Simulation summary

## β-Si3N4 (0001) facet functionalized with NH2 at 6.0/nm² and NH at 6.0/nm², N atom (in Cl3H5HfN3Ti; bonded to H, Ti and Hf) of the adsorbed product of the step Hf-N-H* + TiCl4 → Hf-N-TiCl3* + HCl (earlier: HfCl4 binds at N-H and loses Cl as HCl, then NH3 replaces the grafted group's Cl with NH2, releasing HCl (three times)), coverage 0.67 per nm²
r2SCAN ΔSCF on r2SCAN+rVV10 geometries results
remark: not checked against measurements; the product may have lower forms
N 1s CLS relative to N coordinated to 3 H in an isolated NH3 molecule: -5.50 eV
N 1s binding-energy shift excluding final-state relaxation, relative to N coordinated to 3 H in gaseous NH3: -1.83 eV
N 1s core-level shift minus its initial-state part, relative to N bonded to 3 H in gas-phase NH3: -3.67 eV